Crystal, Space group, Case, Method, Remark, Result
Zr₅Sb₄, "P6₃/mcm, #193", -3% (112̄0) biaxial strain, DFT-PBEsol, -, D(E) averaged from about 0.4 eV below to about 0.4 eV above E_F 0.572 states/eV per atom; average in-plane stress (σ_xx + σ_yy)/2 (tensile > 0) -6.833 GPa
MgZn₂HgS₄, "I4̄, #82", -, HSE12s, -, calculated E_g 2.72 eV
C₃I₃N₃, "R3̄c, #167", under an applied pressure of 1.5 GPa, HSE06+D3, -, conduction-band effective mass 1.03 m₀
LiO, "Fm3̄m, #225", -, LDA (VWN), doubtful: it includes the strain energy of another functional's geometry, energy relative to the P63/mmc phase 525.0 meV atom⁻¹
Ga₄AlP₅, "I4̄m2, #119", -, DFT-r2SCAN, doubtful, refractive index at a wavelength of 193 nm 1.618
ZnMn2GeO6, R3, -, PET-OMat-S (machine-learned potential), -, bulk modulus B_0 140 GPa
MgHg2STe2, P3m1, -, PET-MAD-S 1.6 (machine-learned potential), -, single-crystal elastic constant C44 12.70 GPa; Voigt-Reuss-Hill Poisson ratio ν_VRH 0.353; longitudinal sound speed in the polycrystalline material 3.142 km s⁻¹; v_t (polycrystal) 1.498 km s⁻¹; Debye temperature from elastic constants 159.4 K
MoTa₂Nb₄, "C2/m, #12", -, PET-OMat-S (machine-learned potential), -, bulk modulus B_0 184 GPa
CuAlSeTe, "R3m, #160", -, PET-OMat-S (machine-learned potential), -, E_f -0.37 eV atom⁻¹
C₄H₄Br₂, "P1̄, #2", cell parameters taken from C₄H₄I₂, r²SCAN+D4, doubtful, harmonic average of the effective mass of holes over crystal directions 4.127 m₀
Mn₃Fe₄Co, "P2/m, #10", -, DFT-PBEsol, -, unit-cell parameter a 2.397 Å; b-axis lattice constant 3.962 Å; lattice parameter c 9.084 Å; crystallographic density D_x 8.643 g/cc; average distance from each atom to its closest neighbor 2.384 Å; conventional-cell β 95.12 degrees
HfV₃O₈, "C2/m, #12", -, DFT (LDA), -, D(E) averaged from about 0.4 eV below to about 0.4 eV above E_F 0.595 states/eV per atom; spin polarization around the Fermi energy 78.84 %; maximum local spin moment 0.988 Bohr magnetons
NbCoSe₂, "P4̄m2, #115", "(001) plane strained biaxially by +3.6%, remaining dimensions unchanged", vdW-DF-cx, -, D(E) averaged from about 0.2 eV below to about 0.2 eV above E_F 0.828 states/eV per atom; average v_F 1.618 10⁵ m/s; spin polarization around the Fermi energy -2.31 %; maximum local spin moment 0.623 Bohr magnetons; strain energy 27.21 meV atom⁻¹; average in-plane stress (σ_xx + σ_yy)/2 (tensile > 0) 5.233 GPa
BaPbAu₂As₂, "P3̄m1, #164", -0.8% (112̄0) biaxial strain, DFT-PBEsol, -, D(E) averaged from about 0.2 eV below to about 0.2 eV above E_F 0.155 states/eV per atom; strain energy 1.064 meV atom⁻¹; average in-plane stress (σ_xx + σ_yy)/2 (tensile > 0) -0.850 GPa
TiNi₄Cd₃, "I4/mmm, #139", -, DFT-PBEsol, -, E_f -0.10 eV atom⁻¹
Y₂NiZn, "P2₁/m, #11", uniaxially strained by -1.6% along [001], mBEEF, -, D(E) averaged from about 0.2 eV below to about 0.2 eV above E_F 0.826 states/eV per atom
Cu₄ZnCdSn₂S₈, "C2, #5", -2% (001) biaxial strain, DFT-HSE06, -, calculated direct band gap 1.401 eV; strain energy 6.881 meV atom⁻¹; average in-plane stress (σ_xx + σ_yy)/2 (tensile > 0) -2.547 GPa
Nb₂Cr₃Ru, "R3̄m, #166", -, RPA@PBEsol, doubtful: it includes the strain energy of another functional's geometry, E_f -0.07 eV atom⁻¹
Cd₂LuSbO₆, "C2/m, #12", cell parameters taken from Ca₂LuSbO₆, DFT-r2SCAN, -, conduction-band effective mass 0.25 m₀
hunchunite (Au₂Pb), -, -1.5% (001) biaxial strain, DFT (LDA), -, minimum optical phonon frequency ω_min at the Γ point (imaginary modes negative) -31.87 cm-1
TaNb₂WC₄, "R3m, #160", -, DFT-PBEsol, -, mean atomic volume 10.8 Å³/atom
high-pressure clinoenstatite (MgSiO₃), "C2/c, #15", +1.8% [001]/[010] shear strain, DFT-HSE06, -, average distance from each atom to its closest neighbor 1.696 Å; shortest O–neighbor distance in the first coordination shell 1.586 Å; longest O–X distance (X = first-shell neighbor) 1.680 Å
Ba₃OsSb₂O₆, "P3̄m1, #164", -, DFT (LDA), -, D(E) averaged from about 0.4 eV below to about 0.4 eV above E_F 0.388 states/eV per atom
Co₂Ir₂NiAg, "Amm2, #38", "spiral magnetic structure, 120° turn angle", DFT (LDA), -, maximum local spin moment 1.352 Bohr magnetons; ΔE with respect to the parallel-spin start 58.75 meV per Co atom